DFT results

[RPBE//rev-vdW-DF2] the reaction SiClI3* → SiI3* + Cl* on Ni-terminated δ-Ni2Si(100) (axes b < a < c) (remark: DFT didn't follow the whole path): intrinsic activation energy of the surface step, from the adsorbed reactant = 0.11 eV, E_TS relative to the gas-phase reactant = -0.44 eV